DFT results

silicon (amorphous, hydrogenated, 10 at.% H, cell formula H12Si108), reaction Si-H + H2O → Si-OH + H2 of one molecule with one Si-H bond, at one 1.49 Å bond picked as typical, with the attacked Si bonded to H at 1.49, H at 1.49, Si at 2.30 and Si at 2.30 Å, and the leaving H to 1 Si, in the product by r2SCAN+rVV10 (remark: a learned potential made the glass) => distance between the attacked Si and the O of the molecule 1.66 angstrom
organosilicate glass (SiCOH) with one methyl group to three Si (modelled as Si30C10O55H30), reaction Si-CH3 + H2O → Si-OH + CH4 of one molecule with one Si-CH3 bond, at one 1.83 Å bond picked as typical, with the attacked Si bonded to O at 1.61, O at 1.62, O at 1.64 and C at 1.83 Å, and the leaving C to 3 H and 1 Si at angles of 110°, 111° and 112° to the bond, in the product by r2SCAN+rVV10 (remark: the glass is a bond-switching model) => distance between the attacked Si and the O of the molecule 1.62 angstrom
amorphous SiN:H containing 20 at.% hydrogen (modeled as Si44N62H26), reaction Si-H + CH3OH → Si-OCH3 + H2 of one molecule with one Si-H bond, at one 1.47 Å bond picked for a low transition state, with the attacked Si bonded to 1 H and 3 N, and the leaving H to 1 Si, in the product by r2SCAN+rVV10 (remark: the glass is a bond-switching model) => distance between the attacked Si and the O of the molecule 1.63 angstrom
amorphous Si46N32C26H28 (SiCN:H, [H] = 21 at.%), reaction Si-H + H2O → Si-OH + H2 of one molecule with one Si-H bond, at one 1.48 Å bond picked as typical, with the attacked Si bonded to 1 H, 1 N and 2 C, and the leaving H to 1 Si, in the product by r2SCAN+rVV10 (remark: the glass is a bond-switching model) => distance between the attacked Si and the O of the molecule 1.63 angstrom